Simulation summary

* amorphous In-Ga-O with In:Ga = 1:1, Ga atom (bonded to 5 O at 1.82 to 2.10 Å), quenched structure 6, no defects: HSE06 on r2SCAN geometries (remark: such values missed their lab check; a learned potential made the glass) ⁷¹Ga quadrupole coupling C_Q (eQV_zz/h) -17.2 MHz
* a-In–Ga–Zn–O with cation ratio In:Ga:Zn = 4:1:1, In atom (bonded to 6 O; 3.98 Å from the defect) at interstitial H (charge -1; as H on metal; nearest metals Ga at 1.6 Å, Zn at 1.8 Å, In at 2.5 Å, Zn at 2.7 Å and Ga at 3.1 Å): LAK on r2SCAN geometries (remark: such values missed their lab check, which had only other elements; a learned potential made the glass; usually not the lowest form at this charge; includes a lasting rearrangement of the glass) C_Q (e²qQ/h) of ¹¹⁵In 163 MHz